First-principles data

We ran DFT-r2SCAN on Ir1 O9 V3 (space group C2/c) and found that its ΔHf is -2.16 eV per atom. We ran r²SCAN+rVV10 on C3 La2 N6 (space group C2/m) (no spin) and found that its ΔHf is -0.95 eV per atom. As measured, C3 La2 N6 (phase not stated) has a formation enthalpy of -229 kcal/mol (298 K).